Simulation summary

Task: estimate the LAK + Boltzmann transport result for PtAl2(110) (CaF2 structure) with 1 O_ads per cell (lateral cell area of 148 Å²) (remark: the same calculation in r2SCAN missed its lab check on pure metals).
Answer: diffuseness 1 - p of electron scattering (share of drift momentum lost, 0 if specular) 0.524, added resistivity times thickness per surface of a thick film (averaged over current directions) 7.63 μΩ cm nm, added resistivity times thickness per surface of a thick film (current along [1-10]) 7.05 μΩ cm nm, added resistivity times thickness per surface of a thick film (current along [001]) 8.22 μΩ cm nm, diffuse-scattering cross-section per defect 25.0 Å² and rise in resistivity times thickness over the clean surface's, scaled to one defect per nm² 3.64 μΩ cm nm

Q: What does LAK + Boltzmann transport give for Al-terminated L12 Al3Sc(100) with 8.2 O atoms per nm², deposited at random and annealed (mean of 2 samples, 134 Å² surface cell) (remark: the same calculation in r2SCAN missed its lab check on pure metals)?
A: The diffuseness 1 - p of electron scattering (share of drift momentum lost, 0 if specular) is 0.760 and the added resistivity times thickness per surface of a thick film is 20.44 μΩ cm nm.

Q: What does r2SCAN + Boltzmann transport give for D022 Al3V(112) with a flat, clean surface (primitive surface mesh) (remark: this method missed its lab check on pure metals)?
A: The diffuseness 1 - p of electron scattering (share of drift momentum lost, 0 if specular) is 0.621, the added resistivity times thickness per surface of a thick film (averaged over current directions) is 114.64 μΩ cm nm, the added resistivity times thickness per surface of a thick film (current along [11-1]) is 139.31 μΩ cm nm, the added resistivity times thickness per surface of a thick film (current along [1-10]) is 90.56 μΩ cm nm, the diffuseness 1 - p of electron scattering (share of drift momentum lost, 0 if specular) (before relaxation) is 0.596 and the added resistivity times thickness per surface of a thick film (if it were fully diffuse) is 184.58 μΩ cm nm.

Task: estimate the PBEsol + Boltzmann transport result for fcc Al(111) with an ordered (1×1) O monolayer (primitive surface mesh) (remark: the same calculation in r2SCAN missed its lab check; the layer's order was imposed; the layer has no moiré or disorder to scatter from).
Answer: diffuseness 1 - p of electron scattering (share of drift momentum lost, 0 if specular) 0.748 and added resistivity times thickness per surface of a thick film 6.68 μΩ cm nm

Q: What does r2SCAN + Boltzmann transport give for Al-terminated L10 TiAl(110) with a flat, clean surface (primitive surface mesh) (remark: this method missed its lab check on pure metals)?
A: The diffuseness 1 - p of electron scattering (share of drift momentum lost, 0 if specular) is 0.065, the added resistivity times thickness per surface of a thick film (averaged over current directions) is 1.07 μΩ cm nm, the added resistivity times thickness per surface of a thick film (current along [1-10]) is 1.51 μΩ cm nm, the added resistivity times thickness per surface of a thick film (current along [001]) is 0.63 μΩ cm nm, the diffuseness 1 - p of electron scattering (share of drift momentum lost, 0 if specular) (before relaxation) is 0.085 and the added resistivity times thickness per surface of a thick film (if it were fully diffuse) is 16.43 μΩ cm nm.

Q: What does PBEsol + Boltzmann transport give for D022 Al3Ti(112) under a thin melt-quenched TiN layer (44 atoms/nm² layer, averaged over 2 samples, 110 Å² surface cell) (remark: the same calculation in r2SCAN missed its lab check on pure metals; a learned potential made the layer; so thin a layer can crystallize, which makes the result depend on the cell)?
A: The diffuseness 1 - p of electron scattering (share of drift momentum lost, 0 if specular) is 0.909, the added resistivity times thickness per surface of a thick film (averaged over current directions) is 22.93 μΩ cm nm, the added resistivity times thickness per surface of a thick film (current along [11-1]) is 27.19 μΩ cm nm and the added resistivity times thickness per surface of a thick film (current along [1-10]) is 18.67 μΩ cm nm.

Task: estimate the PBEsol + Boltzmann transport result for a (100)-oriented CsCl-type RuAl surface ending in a layer of Al and carrying one C adatom per simulation cell (lateral cell area of 142 Å²) (remark: the same calculation in r2SCAN missed its lab check on pure metals; a wider cell would probably scatter more).
Answer: diffuseness 1 - p of electron scattering (share of drift momentum lost, 0 if specular) 0.227, added resistivity times thickness per surface of a thick film 1.92 μΩ cm nm, diffuse-scattering cross-section per defect 30.5 Å² and rise in resistivity times thickness over the clean surface's, scaled to one defect per nm² 2.58 μΩ cm nm

Task: estimate the LAK + Boltzmann transport result for fluorite CoSi2(110) roughened by a half-monolayer strip of its own atoms between two straight steps (steps about 15.9 Å apart, 120 Å² surface cell) (remark: the same calculation in r2SCAN missed its lab check on pure metals; the bare face reconstructs in this cell).
Answer: diffuseness 1 - p of electron scattering (share of drift momentum lost, 0 if specular) 0.452, added resistivity times thickness per surface of a thick film (averaged over current directions) 7.95 μΩ cm nm, added resistivity times thickness per surface of a thick film (current along [1-10], parallel to the steps) 2.82 μΩ cm nm and added resistivity times thickness per surface of a thick film (current along [001], across the steps) 13.22 μΩ cm nm

Q: What does r2SCAN + Boltzmann transport give for F/RhAl(110), CsCl-type substrate, F coverage of 8.0 atoms/nm² after random deposition and anneal (sample-averaged (N = 2), 100 Å² surface area per cell) (remark: this method missed its lab check on pure metals; a wider cell would probably scatter more)?
A: The diffuseness 1 - p of electron scattering (share of drift momentum lost, 0 if specular) is 0.373, the added resistivity times thickness per surface of a thick film (averaged over current directions) is 10.56 μΩ cm nm, the added resistivity times thickness per surface of a thick film (current along [001]) is 12.97 μΩ cm nm and the added resistivity times thickness per surface of a thick film (current along [1-10]) is 8.18 μΩ cm nm.

Task: estimate the LAK + Boltzmann transport result for fcc iridium (100) surface with one adsorbed carbon atom per cell (lateral cell area of 118 Å²) (remark: the same calculation in r2SCAN missed its lab check).
Answer: diffuseness 1 - p of electron scattering (share of drift momentum lost, 0 if specular) 0.416, added resistivity times thickness per surface of a thick film 3.13 μΩ cm nm, diffuse-scattering cross-section per defect 17.8 Å² and rise in resistivity times thickness over the clean surface's, scaled to one defect per nm² 1.33 μΩ cm nm

Task: estimate the PBEsol+SOC + Boltzmann transport result for S-adsorbed bcc W(110), 1 S atom per simulation cell (lateral cell area of 114 Å²) (remark: the same calculation in r2SCAN missed its lab check).
Answer: diffuseness 1 - p of electron scattering (share of drift momentum lost, 0 if specular) 0.220, added resistivity times thickness per surface of a thick film (averaged over current directions) 3.47 μΩ cm nm, added resistivity times thickness per surface of a thick film (current along [001]) 3.51 μΩ cm nm, added resistivity times thickness per surface of a thick film (current along [1-10]) 3.43 μΩ cm nm, diffuse-scattering cross-section per defect 17.4 Å² and rise in resistivity times thickness over the clean surface's, scaled to one defect per nm² 2.74 μΩ cm nm

Task: estimate the r2SCAN + Boltzmann transport result for Mo-terminated A15 Mo3Si(111) with a flat, clean surface (primitive surface mesh) (remark: this method missed its lab check on pure metals).
Answer: diffuseness 1 - p of electron scattering (share of drift momentum lost, 0 if specular) 1.124, added resistivity times thickness per surface of a thick film 18.84 μΩ cm nm, diffuseness 1 - p of electron scattering (share of drift momentum lost, 0 if specular) (before relaxation) 1.145 and added resistivity times thickness per surface of a thick film (if it were fully diffuse) 16.76 μΩ cm nm

Task: estimate the r2SCAN + Boltzmann transport result for fcc Rh(111) roughened by a two-layer-high mound of about one monolayer of its own atoms (lateral cell area of 100 Å²) (remark: this method missed its lab check).
Answer: diffuseness 1 - p of electron scattering (share of drift momentum lost, 0 if specular) 0.939 and added resistivity times thickness per surface of a thick film 4.87 μΩ cm nm

Q: What does PBEsol + Boltzmann transport give for Al-terminated θ-CuAl2(100) with 7.8 O atoms per nm², deposited at random and annealed (mean of 2 samples, cut with its top layer 1.09 Å above the next (Al) layer, 115 Å² surface cell) (remark: the same calculation in r2SCAN missed its lab check on pure metals; the bare face reconstructs in this cell)?
A: The diffuseness 1 - p of electron scattering (share of drift momentum lost, 0 if specular) is 0.822, the added resistivity times thickness per surface of a thick film (averaged over current directions) is 11.62 μΩ cm nm, the added resistivity times thickness per surface of a thick film (current along [001]) is 10.24 μΩ cm nm and the added resistivity times thickness per surface of a thick film (current along [010]) is 13.00 μΩ cm nm.

Q: What does r2SCAN + Boltzmann transport give for C54 TiSi2(001) with 8.3 H atoms per nm², deposited at random and annealed (mean of 2 samples, 157 Å² surface cell, with a the shortest axis and c the longest) (remark: this method missed its lab check on pure metals; the bare face reconstructs in this cell)?
A: The diffuseness 1 - p of electron scattering (share of drift momentum lost, 0 if specular) is 0.763, the added resistivity times thickness per surface of a thick film (averaged over current directions) is 12.54 μΩ cm nm, the added resistivity times thickness per surface of a thick film (current along [100]) is 13.94 μΩ cm nm and the added resistivity times thickness per surface of a thick film (current along [010]) is 11.12 μΩ cm nm.

Task: estimate the PBEsol + Boltzmann transport result for bcc Mo(111) capped with a thin melt-quenched MoO2 layer (43 atoms/nm² layer, averaged over 2 samples, 155 Å² surface cell) (remark: the same calculation in r2SCAN missed its lab check; a learned potential made the layer).
Answer: diffuseness 1 - p of electron scattering (share of drift momentum lost, 0 if specular) 0.748 and added resistivity times thickness per surface of a thick film 8.41 μΩ cm nm